At the r²SCAN+rVV10 level, Hf₀.₅Zr₀.₅O₂ in the polar orthorhombic Pca2_1 structure with S substituted on 1.56% of the anion sites (stress-free, one quasi-random Hf16Zr16O63S cell) shows a crystal volume per cation-sublattice site of 33.77 Å³ and an average polar anion displacement relative to the fluorite structure of 0.303 Å.

At the r²SCAN+rVV10 level, wurtzite Al₀.₇₅Sc₀.₂₅N alloyed with Mg and Si at 8.33% and 8.33% of the cation sites, respectively (stress-free, one quasi-random Al28Sc12Si4Mg4N48 cell, uniform polarization reversal through the layered hexagonal structure) shows a cell volume per cation at the saddle point of 21.45 Å³, a saddle-point c/a ratio of 1.286 and a calculated bandgap (at the transition state) of 2.26 eV.

According to r²SCAN+rVV10, Y-doped polar orthorhombic HfO₂ (Pca2₁) with Y on 6.25% of cation sites and charge-compensating vacancies on 1.56% of O sites ((111) film at 0% biaxial strain, one quasi-random Hf30Y2O63 cell, uniform polarization reversal through the tetragonal structure) has a cell volume per cation at the saddle point of 33.40 Å³ and a calculated bandgap (at the transition state) of 4.27 eV.

According to r²SCAN+rVV10, monoclinic P21/c ZrO₂ with 12.5% cation-site Sc doping and 3.12% of O sites vacant for charge compensation (clamped to the polar phase's (001) plane at +2% biaxial strain, in its own lowest orientation, one quasi-random Zr28Sc4O62 cell) has a crystal volume per cation-sublattice site of 35.08 Å³ and a (σxx + σyy)/2 with z along the plane normal, tensile positive of 0.0 GPa.